Computed values

Mg2ZrCu [P4/nmm] by Meep, on r²SCAN → contrast of the reticle's dense line/space pattern 94.0 %, two-pitch best-focus delta of the mask 17.2 nm
Fe4Zn [Fmmm] by Meep, on r²SCAN → contrast of the reticle's dense line/space pattern 95.6 %, two-pitch best-focus delta of the mask 8.9 nm
TaMnGe [P$\bar{6}$2m] by Meep, on r²SCAN → contrast of the reticle's dense line/space pattern 96.5 %, two-pitch best-focus delta of the mask 5.2 nm
La$_{2}$CuBi$_{4}$ [P$\bar{4}$m2] by Meep, on r²SCAN → contrast of the reticle's dense line/space pattern 94.3 %, two-pitch best-focus delta of the mask 9.8 nm